Q: What does PBEsol give for monoclinic Mg2Cd2STe3 (space group Cm) (under biaxial strain of -2.4% in the (001) plane)?
A: The energy relative to the unstrained cell is 5.779 meV/atom and the mean in-plane stress, positive in tension is -1.252 GPa.